DFT results

Q: What does r²SCAN, from the optical spectrum give for Hg2AuTaF6 [P-31m]?
A: The conduction-electron plasma energy is 5.38 eV.